DFT results

Within HISS, Y3Ru2Ni [P4/mmm, #123] is found to have a theoretical band gap of 0.0 eV.